Computed values

Within r2SCAN ΔSCF on r2SCAN+rVV10 geometries, a surface O atom (bonded to Si, and to Ru of the adsorbate; 0.5 Å below the adsorbate-free surface's top heavy atom) beside the adsorbed product of the step O-Ru(C5H5)(CO)2* + H2O → O-Ru(OH)(CO)2* + CpH (earlier: RuCpEt(CO)2 binds at O-H and loses Et as C2H6) on α-cristobalite SiO2(101) slab with single (Q3) silanols at a coverage of 4.9 nm⁻² (θ = 0.61 nm⁻²) (remark: its lab check passed, but had no case like this; the product may have lower forms) is found to have a BE(O 1s) relative to E_vac of the surface prior to adsorption (single-line experimental calibration) of 536.35 eV, an oxygen 1s core-electron binding energy shift (ΔCEBE) from the same level in the substrate of -1.62 eV, an initial-state contribution to the O 1s core-level shift relative to the substrate peak of -0.75 eV and a final-state relaxation term in BE(O 1s) − BE(substrate O 1s) of -0.87 eV.